DFT results

With rev-vdW-DF2, we obtain for CH3CH2CH2 on the (001) face of Al/Cu-terminated η2-CuAl in the b < c < a setting a sum of net atomic Bader charges over the adsorbate of -0.73 e, a work function shift on adsorption at 1 adsorbate per 1.23 nm² of 0.01 eV and a highest-frequency harmonic mode of the adsorbate of 3000 cm-1.

With r2SCAN+rVV10, we obtain for TaCl5 on the wurtzite ZnO(10-10) facet, hydroxylated with 3.0 terminal and 3.0 bridging OH per nm² and carrying 3.0 H2O per nm² (0.75 intact molecules per nm²) (remark: a bond of the surface opens) an adsorbate charge state from Bader charge analysis (net charge, electron gain negative) of -0.43 e and a VL shift upon adsorption of 1.44 eV.

Calculations on HCOOH on an isolated h-BN monolayer (no support) (0.74 intact molecules per nm²) with r2SCAN+rVV10 yield an adsorbate charge state from Bader charge analysis (net charge, electron gain negative) of -0.03 e and a VL shift upon adsorption of 0.03 eV.

Calculations on CH3C(N)NC adsorbed on Al/Ru-terminated RuAl(110) with rev-vdW-DF2 yield a sum of net atomic Bader charges over the adsorbate of -1.51 e, a work function shift on adsorption at 1 adsorbate per 1.01 nm² of -0.21 eV and a highest-frequency harmonic mode of the adsorbate of 3058 cm-1.

Calculations on SiH3SiH2 adsorbed at 4.0 PF3 nm⁻² precoverage on the Si-terminated tetragonal MoSi2(112) surface (surface cell area 1.24 nm²) with rev-vdW-DF2 (remark: the surface itself rearranges; the layer rearranges into a lower form than its reference; an adsorbed state may be short-lived; the layer has a lower arrangement that the search missed; the search may have missed a lower arrangement of the layer) yield a sum of net atomic Bader charges over the adsorbate of 0.14 e, an adsorption-induced work function shift Δφ of -0.11 eV and a highest-frequency harmonic mode of the adsorbate of 2212 cm-1.

With rev-vdW-DF2, we obtain for IrF6 adsorbed on Si-terminated IrSi(011) (axes b < a < c) precovered with 5.1 F per nm² (1.57 nm² cell) (remark: an adsorbed state may be short-lived) a sum of net atomic Bader charges over the adsorbate of -1.13 e, an adsorption-induced work function shift Δφ of 0.70 eV and a highest-frequency harmonic mode of the adsorbate of 657 cm-1.

Calculations on Ru(EtCp)2 adsorbed on chlorinated rutile TiO2(110), with 2.6 terminal Cl and 2.6 bridging Cl per nm² (0.87 intact molecules per nm²) with r2SCAN+rVV10 (remark: the gap nearly closes, so it's sensitive to the cell and method) yield an adsorbate charge state from Bader charge analysis (net charge, electron gain negative) of 0.31 e, a VL shift upon adsorption of -1.16 eV and an adsorbate magnetic moment, Hirshfeld spin analysis, magnitude of 0.29 μB.

With rev-vdW-DF2, we obtain for Zr(cyclo[CCHCHCHCH])CpCl2 adsorbed on Si-terminated ZrSi2(021) (axes c < a < b) a sum of net atomic Bader charges over the adsorbate of -0.97 e, a work function shift on adsorption at 1 adsorbate per 1.53 nm² of -1.34 eV and a highest-frequency harmonic mode of the adsorbate of 3164 cm-1.

Calculations on Zr(NMe2)4 adsorbed on fluorinated bixbyite In2O3(111), with 3.4 bridging F per nm² (0.56 intact molecules per nm²) with r2SCAN+rVV10 (remark: a bond of the surface opens) yield an adsorbate charge state from Bader charge analysis (net charge, electron gain negative) of 0.33 e and a VL shift upon adsorption of -1.14 eV.

With rev-vdW-DF2, we obtain for HCOO on Mo(110) in the presence of preadsorbed acac (2.3 ligands/nm²) (1.75 nm² cell, acac: acetylacetonate) (remark: the layer has a lower arrangement that the search missed) a sum of net atomic Bader charges over the adsorbate of -1.27 e, an adsorption-induced work function shift Δφ of -0.15 eV and a highest-frequency harmonic mode of the adsorbate of 2965 cm-1.

Calculations on AlH3(N(CH3)3) on Rh(111) with 9.9 F nm⁻² preadsorbed (surface cell area 1.01 nm²) with rev-vdW-DF2 (remark: an adsorbed state may be short-lived; it may split as it lands) yield a sum of net atomic Bader charges over the adsorbate of 1.40 e, an adsorption-induced work function shift Δφ of -3.07 eV and a highest-frequency harmonic mode of the adsorbate of 3039 cm-1.

With r2SCAN+rVV10, we obtain for the Si2H6/β-Si3N4(0001) adsorption system, bare surface (0.67 intact molecules per nm²) (remark: the surface is metastable, as it has a lower form; at best metastable, as a reacted form is lower in r2SCAN+rVV10; some Bader basins are ill defined) an adsorbate charge state from Bader charge analysis (net charge, electron gain negative) of 0.01 e.

With rev-vdW-DF2, we obtain for O2 adsorbed on Ir(111) precovered with 1.9 hfac per nm² (1.61 nm² cell, hfac: hexafluoroacetylacetonate) a sum of net atomic Bader charges over the adsorbate of -0.74 e, an adsorption-induced work function shift Δφ of 0.03 eV and a highest-frequency harmonic mode of the adsorbate of 635 cm-1.

Calculations on SiH2I adsorbed on the Si-terminated TaSi2(10-12) surface precovered with 11.8 Si atoms/nm² (surface cell area 1.53 nm²) with rev-vdW-DF2 yield a sum of net atomic Bader charges over the adsorbate of 0.01 e, an adsorption-induced work function shift Δφ of -0.22 eV and a highest-frequency harmonic mode of the adsorbate of 2164 cm-1.

With r2SCAN+rVV10, we obtain for C2H6 adsorbed on bare Al(111) (coverage 0.91 per nm², intact) (remark: some Bader basins are ill defined) an adsorbate charge state from Bader charge analysis (net charge, electron gain negative) of -0.04 e.

Calculations on HfH(NH2)Cp adsorbed on Hf/N-terminated HfN(100) with rev-vdW-DF2 yield a sum of net atomic Bader charges over the adsorbate of -0.33 e, a work function shift on adsorption at 1 adsorbate per 1.03 nm² of -0.08 eV and a highest-frequency harmonic mode of the adsorbate of 3414 cm-1.

Calculations on CH3CH(CH3)NC(CH3)N on the (101) face of Al/Cu-terminated θ-CuAl2 with rev-vdW-DF2 yield a sum of net atomic Bader charges over the adsorbate of -1.60 e, a work function shift on adsorption at 1 adsorbate per 1.41 nm² of -0.75 eV and a highest-frequency harmonic mode of the adsorbate of 3048 cm-1.

With rev-vdW-DF2, we obtain for HI on Al/Co-terminated CoAl(110) with 3.3 preadsorbed I atoms/nm² (surface cell area 0.91 nm²) a sum of net atomic Bader charges over the adsorbate of 0.04 e, an adsorption-induced work function shift Δφ of -0.33 eV and a highest-frequency harmonic mode of the adsorbate of 1795 cm-1.

With r2SCAN+rVV10, we obtain for Zr(NMe2)4 adsorbed on bare Ti(0001) (coverage 0.84 per nm², intact) (remark: may include a change of the slab's magnetic state; the slab's magnetism is unchecked; the slab's magnetism is probably much exaggerated; at best metastable, as a reacted form is lower in r2SCAN+rVV10; some Bader basins are ill defined) an adsorbate charge state from Bader charge analysis (net charge, electron gain negative) of -0.81 e.

Calculations on SiH3 adsorbed on Si-terminated MnP-type RhSi(011) (axes b < a < c) precovered with 4.4 CH2CHCH2 per nm² (1.58 nm² cell) with rev-vdW-DF2 yield a sum of net atomic Bader charges over the adsorbate of 0.31 e, an adsorption-induced work function shift Δφ of -0.04 eV and a highest-frequency harmonic mode of the adsorbate of 2148 cm-1.

Calculations on N2O adsorbed on Ru(0001) with a precoverage of 9.8 CO nm⁻² (surface cell area 1.02 nm²) with rev-vdW-DF2 yield a sum of net atomic Bader charges over the adsorbate of -0.02 e, an adsorption-induced work function shift Δφ of -0.20 eV and a highest-frequency harmonic mode of the adsorbate of 2339 cm-1.

Calculations on SiH3CH3 on Si-precovered (13.4 nm⁻²) Ni-terminated δ-Ni2Si(100), b<a<c (surface cell area 1.05 nm²) with rev-vdW-DF2 yield a sum of net atomic Bader charges over the adsorbate of -0.03 e, an adsorption-induced work function shift Δφ of -0.17 eV and a highest-frequency harmonic mode of the adsorbate of 3024 cm-1.

With rev-vdW-DF2, we obtain for SiH2 adsorbed on O-precovered (5.9 nm⁻²) Si-terminated Mo3Si(110) (surface cell area 1.35 nm²) (remark: the layer rearranges into a higher form than its reference, and a lower one may exist) a sum of net atomic Bader charges over the adsorbate of -0.16 e, an adsorption-induced work function shift Δφ of -0.11 eV and a highest-frequency harmonic mode of the adsorbate of 2145 cm-1.

Calculations on Ni(CO)4 adsorbed on I-precovered (5.2 nm⁻²) Si-terminated NiSi2(111) (surface cell area 1.15 nm²) with rev-vdW-DF2 yield a sum of net atomic Bader charges over the adsorbate of -0.05 e, an adsorption-induced work function shift Δφ of 0.06 eV and a highest-frequency harmonic mode of the adsorbate of 2097 cm-1.